Q: What does HSE06 (partly with r2SCAN force constants) + T-matrix and Boltzmann transport give for the H_{C} defect in 4H-SiC [P63mc] (4H structure, H off-center at the quasicubic C site, in the +1 charge state, ignoring scattering by free carriers, averaged over crystal directions) (remark: the same calculation in r2SCAN missed its lab check on dopants that give free carriers; the defect's scattering is probably a little low; from a small supercell, whose images affect the defect strongly; rough, as an atom is too loosely held to be harmonic)?
A: The κL at room temperature with 1 × 10¹⁷ defects/cm³ is 466 W/(m·K), the lattice thermal conductivity at room temperature for a defect concentration of 1 × 10¹⁸ cm⁻³ is 431 W/(m·K), the lattice thermal conductivity at room temperature for a defect concentration of 1 × 10¹⁹ cm⁻³ is 302 W/(m·K) and the phononic thermal conductivity at room temperature with 1 × 10²⁰ defects per cubic centimeter is 122 W/(m·K).

Task: estimate the PBEsol (partly with r2SCAN force constants) + T-matrix and Boltzmann transport result for the Y_{Sn} defect in tetragonal rutile SnO2 (q = -1, defect density 1×10²⁰ cm⁻³, without phonon-carrier scattering, orientational average) (remark: the same calculation in r2SCAN missed its lab check on dopants that give free carriers; the defect's scattering is probably a little low).
Answer: 300 K lattice thermal conductivity with phonon MFPs boundary-limited to 20 nm 9.92 W/(m·K), 300 K lattice thermal conductivity with phonon MFPs boundary-limited to 100 nm 17.9 W/(m·K) and 300 K lattice thermal conductivity with phonon MFPs boundary-limited to 1000 nm 27.0 W/(m·K)

Task: estimate the PBEsol (partly with r2SCAN force constants) + T-matrix and Boltzmann transport result for the Al_{Hf} defect in baddeleyite-type HfO2 (q = -1, w/o free-carrier scattering, directional avg.) (remark: the same calculation in r2SCAN missed its lab check on dopants that give free carriers; the defect's scattering is probably a little low; the host's anharmonic force constants fit less well than usual).
Answer: κL at room temperature with 1 × 10¹⁷ defects/cm³ 13.1 W/(m·K), lattice thermal conductivity at room temperature for a defect concentration of 1 × 10¹⁸ cm⁻³ 13.1 W/(m·K), lattice thermal conductivity at room temperature for a defect concentration of 1 × 10¹⁹ cm⁻³ 12.9 W/(m·K), phononic thermal conductivity at room temperature with 1 × 10²⁰ defects per cubic centimeter 11.2 W/(m·K) and lattice thermal conductivity at room temperature for a defect concentration of 1 × 10²¹ cm⁻³ 6.38 W/(m·K)

Task: estimate the r2SCAN + T-matrix and Boltzmann transport result for the Sn_{Al} defect in wurtzite AlN (q = -1, defect density 1×10²⁰ cm⁻³, without phonon-carrier scattering, orientational average) (remark: this method missed its lab check on dopants that give free carriers; the defect's scattering is probably a little low).
Answer: lattice thermal conductivity κL at room temperature including only the force-constant perturbation of the defect 127 W/(m·K)

Task: estimate the HSE06 (partly with r2SCAN force constants) + T-matrix and Boltzmann transport result for the Se_{As} defect in zinc blende GaAs [F-43m] (charge state +1, free-carrier scattering neglected, defect concentration 1 × 10²⁰ cm⁻³) (remark: the same calculation in r2SCAN missed its lab check on dopants that give free carriers; the defect's scattering is probably a little low).
Answer: 300 K lattice thermal conductivity with phonon MFPs boundary-limited to 20 nm 6.86 W/(m·K), 300 K lattice thermal conductivity with phonon MFPs boundary-limited to 100 nm 15.5 W/(m·K) and 300 K lattice thermal conductivity with phonon MFPs boundary-limited to 1000 nm 29.4 W/(m·K)

Q: What does r2SCAN + T-matrix and Boltzmann transport give for the P_{i} defect in c-BN (charge state +3, free-carrier scattering neglected, defect concentration 1 × 10²⁰ cm⁻³) (remark: this method missed its lab check on dopants that give free carriers; the defect's scattering is probably a little low)?
A: The κ_lat at room temperature with defect-induced IFC changes alone (defect mass set to zero) is 320 W/(m·K).

Task: estimate the HSE06 (partly with r2SCAN force constants) + T-matrix and Boltzmann transport result for the F_{i} defect in cubic diamond (C) (1 × 10²⁰ cm⁻³ neutral defects, each with 1 unpaired spin) (remark: the same calculation in r2SCAN missed its lab check; leaves out scattering by the defect's spin or reorientation; from a small supercell, whose images affect the defect strongly; rough, as an atom is too loosely held to be harmonic).
Answer: κ_lat at room temperature with defect-induced IFC changes alone (defect mass set to zero) 753 W/(m·K)

Q: What does HSE06 (partly with r2SCAN force constants) + T-matrix and Boltzmann transport give for Ni on B's site in cubic BAs [F-43m] (charge -1, 2 unpaired electrons, no free-carrier scattering, 1e20 defects/cm³) (remark: the same calculation in r2SCAN missed its lab check on dopants that give free carriers; leaves out scattering by the defect's spin or reorientation; from a small supercell, whose images affect the defect strongly; rough, as an atom is too loosely held to be harmonic)?
A: The κL (300 K, defect mass perturbation only) is 326 W/(m·K) and the lattice thermal conductivity κL at room temperature including only the force-constant perturbation of the defect is 85.9 W/(m·K).

Task: estimate the r2SCAN + T-matrix and Boltzmann transport result for the Sr_{In} defect in bixbyite In2O3 (In site with S6 symmetry, charge state -1, free-carrier scattering neglected) (remark: this method missed its lab check on dopants that give free carriers; the defect's scattering is probably a little low).
Answer: κL at room temperature with 1 × 10¹⁷ defects/cm³ 13.4 W/(m·K), lattice thermal conductivity at room temperature for a defect concentration of 1 × 10¹⁸ cm⁻³ 13.4 W/(m·K), lattice thermal conductivity at room temperature for a defect concentration of 1 × 10¹⁹ cm⁻³ 13.2 W/(m·K), phononic thermal conductivity at room temperature with 1 × 10²⁰ defects per cubic centimeter 12.1 W/(m·K) and lattice thermal conductivity at room temperature for a defect concentration of 1 × 10²¹ cm⁻³ 8.95 W/(m·K)

Task: estimate the PBEsol (partly with r2SCAN force constants) + T-matrix and Boltzmann transport result for the Fe_{i} defect in ZnInGaO4 [R3m] (ordered structure, charge state +3, 5 unpaired electrons, phonon-carrier scattering neglected, defect concentration 1×10²⁰ cm⁻³, directionally averaged) (remark: the same calculation in r2SCAN missed its lab check on dopants that give free carriers; the defect's scattering is probably a little low; leaves out scattering by the defect's spin or reorientation; the real, disordered material conducts heat much less well).
Answer: κ_lat at room temperature with defect-induced IFC changes alone (defect mass set to zero) 15.1 W/(m·K)

Task: estimate the HSE06 (partly with r2SCAN force constants) + T-matrix and Boltzmann transport result for the Ge_{Ga} defect in monoclinic Ga2O3 (tetrahedral Ga position, defect charge +1, defect conc. 1E20/cm³, carrier–phonon scattering omitted, directional avg.) (remark: the same calculation in r2SCAN missed its lab check on dopants that give free carriers).
Answer: κL (300 K, defect mass perturbation only) 16.2 W/(m·K)

Task: estimate the r2SCAN + T-matrix and Boltzmann transport result for the P_{O} defect in wurtzite ZnO [P63mc] (uncharged, 1 unpaired spin per defect, 1×10^20 defects per cm³, mean over directions) (remark: this method missed its lab check; leaves out scattering by the defect's spin or reorientation; the change in the bonds probably reaches beyond the atoms calculated).
Answer: 300 K lattice thermal conductivity with phonon MFPs boundary-limited to 20 nm 8.91 W/(m·K), 300 K lattice thermal conductivity with phonon MFPs boundary-limited to 100 nm 15.1 W/(m·K) and 300 K lattice thermal conductivity with phonon MFPs boundary-limited to 1000 nm 21.6 W/(m·K)